Calculated properties

Sr$_{2}$Zn$_{4}$InGe$_{3}$ (P-4m2) by r²SCAN → Re(ε) at 633 nm 6.2, ε$_{2}$ at 633 nm 20